Task: estimate the RPBE//r2SCAN+rVV10 result for the reaction O-H* + O-SbCl2* → (O)2SbCl* + HCl (later ligand exchange; following O-H* + SbCl3 → O-SbCl2* + HCl; the grafted Sb is bonded to one O of the surface) on amorphous SiO2 with 4.1 OH/nm² (1.45 nm² cell) (remark: not checked against measurements; one patch of a glass that a learned potential made).
Answer: reaction energy (to the separated products) 0.59 eV, reaction energy (to the adsorbed products, before desorption) 0.47 eV and desorption energy of the gaseous product 0.12 eV

Task: estimate the rev-vdW-DF2 result for an ordered monolayer of the thiol C11H24OS (R-SH → RS* + H*, R = 11-hydroxyundecyl, H* on a surface anion) on (-111) face of bare monoclinic ZrO2 (remark: not checked against measurements; a small difference, which magnifies errors; at one density or more, protons moved, so the layer isn't quite the equation's product).
Answer: reaction energy per added molecule (on going from 2.25 to 4.51 per nm², negative if favourable) -1.8 eV

Q: What does HSE06 give for the Co_Sn defect in cassiterite (tin(IV) oxide) (charge -1, spin 2, about D2h symmetry, nucleus: Sn with 6 O at 2.03 to 2.09 Å, 3.68 Å from the atom with the most spin, mean of 4 alike)?
A: The net spin on the atom (in its Voronoi cell) is 0.002 electrons, the net p spin on the atom (in its PAW sphere) is 0.001 electrons, the net d spin on the atom (in its PAW sphere) is 0.002 electrons and the net f spin on the atom (in its PAW sphere) is 0.001 electrons.

Q: What does ωB97M-V/SMD//B3LYP-D4 give for the saddle point for acidic hydrolysis of the In-N bond in InF2(H2O)-NHIn(OH)2(H2O), a cluster model of InN, by H3O⁺ in water (3 further explicit waters, etchant at 1 mol/L, hydrolysis; at this point: In-N breaks and H transfer)?
A: The In-N Wiberg bond order (bond to the leaving group) is 0.12, the intrinsic atomic orbital charge on the central In is 1.64 e and the intrinsic atomic orbital charge on the leaving N is -1.02 e.

Q: What does r2SCAN+rVV10 give for Y/W co-doped tetragonal Hf0.5Zr0.5O2 (P42/nmc) with 6.25% Y and 3.12% W on the cation sites (stress-free, one quasi-random Zr15Hf14Y2WO64 cell)?
A: The mean Bader charge of Y is 2.26 e, the mean Bader charge of Hf is 2.74 e, the mean Bader charge of Zr is 2.70 e, the mean Bader charge of W is 3.09 e and the mean Bader charge of O is -1.35 e.

Task: estimate the transition-state theory on r2SCAN+rVV10 result for an isolated Pd atom adsorbed on the basal plane of single-layer 1T-HfS2 (remark: this method missed its lab check on barriers).
Answer: rate per path of hopping in the easiest direction (25 °C) 21 s⁻¹, rate per path of hopping in the easiest direction (100 °C) 3600 s⁻¹, rate per path of hopping in the easiest direction (250 °C) 1.3e+06 s⁻¹ and rate per path of hopping in the easiest direction (400 °C) 3.4e+07 s⁻¹

Q: What does ωB97M-V//ωB97X-D3(BJ) give for the reactant complex of the gas-phase addition MoO2(acac)2 + SiH2Cl2 → MoO(SiH2ClO)(acac)2Cl (singlet; acac: acetylacetonate) (remark: not checked against measurements)?
A: The enthalpy at 298 K relative to the separated reactants is -28.3 kJ/mol.

Q: What does PBEsol ΔSCF on HSE06 geometries give for a C atom (bonded to 4 Si at 1.86 to 1.91 Å; 2.2 Å from the defect's centre; 3.9 Å into the 4H-SiC from the interface at the Si face (0001) of 4H-SiC) at interstitial H (charge -1; 5.2 Å into the 4H-SiC from the interface at the Si face (0001) of 4H-SiC) in a stack of Al2O3/4H-SiC(0001) interface (remark: atoms' shifts narrowly missed their lab check; one small model of the interface)?
A: The core-level C 1s binding-energy shift (relative to the mean line inside the 4H-SiC without the defect) is -0.54 eV, the initial-state part of the C 1s shift (relative to the mean line inside the 4H-SiC without the defect) is -0.55 eV and the final-state (screening) part of the C 1s shift (relative to the mean line inside the 4H-SiC without the defect) is 0.01 eV.

Q: What does r2SCAN + T-matrix and Boltzmann transport give for the Mn_Si defect in diamond cubic elemental silicon (Fd-3m, no. 227) (charge +1, 2 unpaired electrons, no free-carrier scattering, 1e20 defects/cm³) (remark: this method missed its lab check on dopants that give free carriers; leaves out scattering by the defect's spin or reorientation)?
A: The mean phonon-defect scattering rate (1 THz) is 0.26 ns⁻¹, the mean phonon-defect scattering rate (1.5 THz) is 1.5 ns⁻¹, the mean phonon-defect scattering rate (2 THz) is 7.1 ns⁻¹, the mean phonon-defect scattering rate (3 THz) is 270 ns⁻¹, the mean phonon-defect scattering rate (4 THz) is 130 ns⁻¹ and the mean phonon-defect scattering rate (6 THz) is 120 ns⁻¹.

Task: estimate the PBEsol result for the band of the antisymmetric Mo-O stretch of O bonded to two Hf and Mo (mixed with the skeletal bend at Hf bonded to seven O; skeletal bend at Mo bonded to five O; the higher in wavenumber of 2 such; one mode per cell) at the reacting site after the step O-H* + O-MoO2Cl* → (O)2MoO2* + HCl (earlier: MoO2Cl2 binds at O-H and loses Cl as HCl) on HfO2(001) (monoclinic, hydroxylated, 7.6 bridging OH/nm²) (1.1 nm² cell) (remark: not checked against measurements; the product may have lower forms; less sure, as it couples to atoms that were held; rough, from few k-points).
Answer: infrared intensity (per cell, summed over both in-plane directions) 690 km/mol

Q: What does HSE06 give for a Si vacancy with added 4 H near the interface of SiO2 on Si0.75Ge0.25(001) strained to Si (3.5 Å into the Si0.75Ge0.25 from interface 1) (remark: one site in one model; shallow levels aren't counted)?
A: The stable charge across the gap of Si0.75Ge0.25 is 0.00 e.

Q: What does PBEsol on r2SCAN geometries give for an Bi atom inserted into amorphous Ta2N (relaxed from the largest voids, mean over sites) (remark: the same calculation in r2SCAN missed its lab check; a learned potential made the glass; single hops understate the barrier to diffusion)?
A: The barrier of the easiest single hop is 2.74 eV.